Cu in Fm-3m, substitutional-interstitial Zr-H pair (Zr on the Cu site), 108-site supercell, 2.07 Å apart, sharing 4 host neighbours, H beside 5 Cu | PBEsol on rescaled r2SCAN geometries (remark: not checked against measurements) | pair binding energy (positive when binding is favorable): 0.029 eV